{"formula": "a single Co adatom on Mo(100)", "xc": "transition-state theory on PBEsol", "remark": "the same calculation in r2SCAN+rVV10 missed its lab check on barriers; functionals disagree on its spin", "k_hop,2 per path, second-easiest direction (T = 25 °C) [s⁻¹]": 1.2e-10, "k_hop,2 per path, second-easiest direction (T = 100 °C) [s⁻¹]": 4.1e-06, "k_hop,2 per path, second-easiest direction (T = 250 °C) [s⁻¹]": 0.59, "k_hop,2 per path, second-easiest direction (T = 400 °C) [s⁻¹]": 430}
{"formula": "β-Si3N4(0001) with 6.0 NH2 and 6.0 NH per nm²", "case": "reaction N-H* + ZrCl4 → N-ZrCl3* + HCl (first ligand exchange), 1.50 nm² cell", "xc": "HSE06-D3(BJ)//r2SCAN+rVV10", "remark": "r2SCAN+rVV10 missed its lab check on barriers; a higher saddle may lie on the way; other bonds change too", "energy barrier measured from the adsorbed state [eV]": 1.16, "overall energy barrier including desorption (largest rise from any state to a later one) [eV]": 1.39}
{"formula": "individual Pt adatom on the bare Ta-terminated (0001) face of θ-phase TaN", "case": "unreacted with the surface", "xc": "RPBE", "remark": "the same calculation in r2SCAN+rVV10 missed its lab check", "energy required to remove the adatom from the surface to vacuum as a free atom [eV]": 6.49}
{"formula": "surface reaction SiSiSi_ads → Si2_ads + Si_ads on single-crystal Rh(111)", "xc": "harmonic transition-state theory on rev-vdW-DF2", "remark": "this method missed its lab check on barriers; an adsorbate's atoms are at most weakly bonded to each other", "log10(k1/s⁻¹), forward step, T = 200 °C": 11.3, "log10(k1/s⁻¹), forward step, T = 300 °C": 11.5, "log10(k1/s⁻¹), forward step, T = 400 °C": 11.7, "log10 of the reverse rate constant in s⁻¹ at 300 °C, per site at unit coverages": 10.6}
{"formula": "a-ZrO2/a-SiO2 stack", "case": "O atom (bonded to 2 Zr at 1.93 to 1.94 Å with an angle of 157°; 1.2 Å into the amorphous ZrO2 from the interface) in a stack", "xc": "HSE06 ΔSCF", "remark": "atoms' shifts narrowly missed their lab check; one small model of the interface", "ΔBE(O 1s) vs. the amorphous ZrO2 interior mean [eV]": -0.47}
{"formula": "As DB [one Al, one Ga, one In back-bonded] near the Al2O3/As-terminated In0.5Ga0.5As(001) interface", "case": "1.1 Å into the In0.5Ga0.5As from interface 1, the upper As-terminated (001) face of In0.5Ga0.5As against Al2O3, total charge 0, reaction: As-H → bare As + H on a nearby anion", "xc": "DFT (r2SCAN)", "remark": "one path at one site in one model; the end is hardly a minimum; not checked against measurements", "Ea,rev [eV]": 0.02, "EFS − EIS [eV]": 0.83}
{"formula": "isolated Ar⁰–Ta⁰ atom pair", "case": "lowest electronic state found, spin-unrestricted", "xc": "scalar-relativistic r2SCAN", "Nα − Nβ at R = 0.7 Å": 3, "Nα − Nβ at R = 0.8 Å": 3, "Nα − Nβ at R = 0.9 Å": 1, "Nα − Nβ at R = 1 Å": 1, "Nα − Nβ at R = 1.1 Å": 1, "Nα − Nβ at R = 1.2 Å": 1}
{"formula": "4H-silicon carbide", "case": "B incorporated on the C sublattice, 4H polytype, charge 0, spin 1/2, on the quasi-cubic site of C, about C1 symmetry, nucleus: B with 4 Si at 1.92 to 1.99 Å, part of the defect and with the most spin", "xc": "hybrid DFT (HSE06)", "remark": "in a test radical the isotropic part was over 25% off the all-electron value", "a_iso(¹¹B) [MHz]": 7.55, "axial part b of the boron-11 hyperfine tensor (where A∥ = a + 2b) [MHz]": 23.2}
{"formula": "Ir(111)-(2×2)-O (θ = 1/4, fcc sites)", "case": "surface O atom (bonded to Ir, and to Mo of the adsorbate; 0.8 Å above the adsorbate-free surface's top heavy atom) beside intact adsorbed MoF6, coverage 0.98 per nm²", "xc": "r2SCAN on r2SCAN+rVV10 geometries", "remark": "partly dissociated, with a bond stretched by over 18%; a bond of the surface opens", "ground-state Bader charge of O [e]": -0.87, "final-state Bader charge of O, including the core-hole charge [e]": -0.61}
{"formula": "InGaZnO4 in a low-density amorphous state at 5.53 g/cm³", "case": "O atom (bonded to 1 In, 1 Ga and 1 Zn; 3.37 Å from the defect) at interstitial H (charge +1; as a hydroxyl; nearest metals Ga at 2.3 Å, In at 2.8 Å, In at 2.9 Å, In at 3.2 Å and In at 3.3 Å)", "xc": "LAK on r2SCAN geometries", "remark": "such values missed their lab check; a learned potential made the glass", "¹⁷O quadrupole coupling C_Q (eQV_zz/h) [MHz]": 3.84}
{"formula": "the reaction Ta(CH3)Cl* → TaCl* + CH3* on Al-terminated Al3Ta(110)", "xc": "RPBE//rev-vdW-DF2", "remark": "the saddle has no imaginary mode on a rigid slab", "barrier height from the adsorbed reactant to the transition state [eV]": 0.77}
{"formula": "antipolar orthorhombic (Pbca) HfO2 with Ti on 6.25% of the cation sites", "case": "clamped to the polar phase's (111) plane at 0% biaxial strain, in its own lowest orientation, one quasi-random Hf30Ti2O64 cell", "xc": "r2SCAN+rVV10", "CN_eff(Ti)": 6.4, "d_mean(Ti), bond length [angstrom]": 2.045, "CN_eff(Hf)": 6.9, "d_mean(Hf), bond length [angstrom]": 2.134, "CN_eff(O)": 3.4, "d_mean(O), bond length [angstrom]": 2.125}